Computed values

Formula	System	Method	Restoring force on GeCl2 at 24.79 fs [eV/Å]	Restoring force on GeCl2 at 56.02 fs [eV/Å]	Restoring force on GeCl2 at 96.21 fs [eV/Å]	Restoring force on GeCl2 at 149.79 fs [eV/Å]	Restoring force on GeCl2 at 216.77 fs [eV/Å]	Restoring force on GeCl2 at 297.15 fs [eV/Å]
Cl/Ge(100) at a coverage of 12.5 nm⁻² (substrate initially bare with p(2×2) buckled dimers)	recoil ejection of GeCl2 from the surface, GeCl2 with 2 Ge-Ge bonds to the surface given 3.313 eV of translational energy straight out along the normal, its Ge starting 1.46 Å under the highest atom, single run in a 1.28 nm² cell at 0 K	r2SCAN molecular dynamics	1.87	1.93	1.32	0.31	0.24	0.13